DFT results

At the MS2 level, a (11-20) slab of TiSiC<sub>2</sub> in P3m1 (9.7 Å thick film) (remark: doubtful: it includes the strain energy of another functional's geometry) shows a surface formation energy of 2.0 J m⁻².

According to r²SCAN, a (0001) slab of ilmenite-type LiNbO<sub>3</sub> in R-3 (18.9 Å thick film) has a surface formation energy of 0.3 J m⁻².

At the LDA level, As at the Ge position (5-fold site) in LaIrGe<sub>3</sub> in I4mm (1 out of 15) shows a near-Fermi-level density of states (DOS, window half-width ≈ 0.4 eV) of 0.326 states/eV per atom.

According to PET-OMat-S (machine-learned potential), a neutral S vacancy defect in ScInCS in P3m1 (36-atom supercell, referenced to the pure elements) has a formation enthalpy of 3.7 eV.

According to r²SCAN, Cd at the Bi position in a sheet of SnBiSbSe<sub>4</sub> (1 out of 4) has an a-axis lattice constant of 4.113 Å, a geometric thickness (center to center of the outermost atoms) of 10.43 Å, an average distance from the impurity site to the 6 nearest atoms of 2.921 Å and a ΔA<sub>atom</sub>/A<sub>atom</sub> of -1.018 %.

According to GGA-PBEsol, a (1 1 0) slab of PtNi<sub>2</sub> in I4/mmm (7.5 Å thick film) has a theoretical E<sub>gap</sub> of 0.0 eV.

At the r²SCAN level, In<sub>3</sub>Al<sub>2</sub>P<sub>2</sub>As<sub>3</sub> in Cm shows a ΔH<sub>f</sub> of -0.5 eV atom⁻¹.

According to GGA-PBE, Li<sub>2</sub>GaAlO<sub>4</sub> in C222<sub>1</sub> has an atomic volume of 11 Å³ per atom.

At the SCAN level, a (11-20) slab of ordered AlP<sub>0.5</sub>As<sub>0.5</sub> in R3m (7.9 Å thick film) shows an IP of 5.8 eV.

According to PET-OMat-S (machine-learned potential), NiPtAl14 in Cmmm has a Hill-averaged shear modulus G<sub>H</sub> of 31.52 GPa, a VRH Young's modulus of 85.24 GPa, a Γ-point frequency of the computational cell's topmost phonon branch of 372.7 1/cm and an alloy formation enthalpy from the C2/m parent compounds NiAl<sub>7</sub> and PtAl<sub>7</sub> of 1.244 meV per atom.

At the LDA level, a (10-10) slab of Sc<sub>2</sub>AlN<sub>3</sub> in P-3m1 (8.1 Å thick film) (remark: doubtful: it includes the strain energy of another functional's geometry) shows a surface formation energy of 3.3 J m⁻².

According to LAK, the (110) surface of zinc-blende BP in F-43m (9.6 Å film) (remark: doubtful: it includes the strain energy of another functional's geometry) has a surface formation energy of 2.1 J m⁻².

At the GGA-PBEsol level, In at the Pb position in PbCdSSe in R3m (1 out of 7) shows an a-axis lattice constant of 4.087 Å, a cell length c of 22.86 Å, an average distance from the impurity site to the 3 nearest atoms of 2.716 Å and an atomic volume change ΔΩ/Ω<sub>0</sub> of -0.772 %.

According to GGA-PBE, cubic Laves phase YAl<sub>2</sub> (remark: doubtful) has a near-Fermi-level density of states (DOS, window half-width ≈ 0.4 eV) of 0.505 states/eV per atom.

According to GGA-PBEsol, Ta at the Ti position (site 3 of 4) in ordered Zr<sub>0.5</sub>Ti<sub>0.5</sub>Si in Pm (25% Ta doping) has an a-axis lattice constant of 5.140 Å, a length of lattice vector b of 3.710 Å, a cell length c of 13.39 Å, an average distance from the impurity site to the 7 nearest atoms of 2.697 Å and an atomic volume change ΔΩ/Ω<sub>0</sub> of -0.026 %.

At the LDA level, a (1 0 0) slab of Ga<sub>2</sub>AlP<sub>3</sub> in Imm2 (3.9 Å thick film) shows an IP of 5.9 eV.

According to r²SCAN, substitutional N (site 1 of 2) in graphite (C) in P6<sub>3</sub>/mmc (2.08% N doping) (remark: doubtful) has a total spin magnetic moment of the cell of 0.259 μ_B and a largest atomic spin magnetic moment of 0.027 μ_B.

At the SCAN level, RbKS<sub>3</sub> in Cmc2<sub>1</sub> (remark: doubtful: it includes the strain energy of another functional's geometry) shows a ΔH<sub>f</sub> of -1.0 eV atom⁻¹.

According to LDA, a (1 0 0) slab of IrPtGe<sub>2</sub> in Pmn2<sub>1</sub> (7.3 Å thick film) has a surface formation energy of 1.9 J m⁻².

At the GGA-PBEsol level, a (0001) slab of RbSn<sub>3</sub> in P6<sub>3</sub>/mmc (10.7 Å thick film) shows an IP of 3.6 eV.

According to GGA-PBE, a (1 1 0) slab of CsCl-type CsBr in Pm-3m (15.0 Å thick film) has an electron affinity χ of 1.2 eV.

According to r²SCAN, a (0 0 1) slab of ferrite (Fe) (5.7 Å thick film) has an electron work function of 3.8 eV. As measured, it has a work function of 4.4 eV ((001) face, approximate value).

At the PET-OMat-S (machine-learned potential) level, Sb at the Nb position in HfNbS<sub>4</sub> in P-3m1 (1 out of 4) (remark: doubtful: it includes the strain energy of another functional's geometry) shows a ΔE<sub>sub</sub> of 2.3 eV.

According to r²SCAN, a (11-20) slab of theta-TaN in P-6m2 (13.2 Å thick film) has a surface formation energy of 3.5 J m⁻².